Calculated properties

formula	space group	case	functional	remark	result
ordered Sc0.5In0.25Ga0.25N	Ima2, #46	P = 7.5 GPa	HSE06	-	distance from Ga to its farthest first-shell neighbor 1.991 Å; volumetric change -4.351 %
C26H10N4S4	P-1, #2	-	HISS+SOC	-	calculated band-gap energy 1.0 eV
NiSbSe4	C2/m	-	r²SCAN+rVV10	-	lattice parameter a 11.73 Å; length of lattice vector b 3.683 Å; lattice parameter c 6.329 Å; ρ_calc 6.134 g/cc; average nearest-neighbor distance 2.473 Å; β angle of the conventional unit cell 100.7 degrees
intermetallic LuNb2Al4	I4/mmm, #139	(001)-plane biaxial strain: +1%	optB88-vdW	-	calculated band-gap energy 0.0 eV
Y2InAlN4	C2/m	-	HSE06	-	calculated band-gap energy 2.6 eV
gamma TiAl	-	-	LAK	-	mean density of states in a window of roughly ±0.2 eV centred on EF 0.763 states/eV per atom; average electron speed at the Fermi level 4.212 10⁵ m/s
intermetallic Fe5Pt4Mn	P4/mmm, #123	-	LDA	doubtful: it includes the strain energy of another functional's geometry	formation energy per atom 0.0 eV/atom
intermetallic PdPt4	C2/m, #12	[010] axis strained uniaxially by +1%	r2SCAN	-	calculated band-gap energy 0.0 eV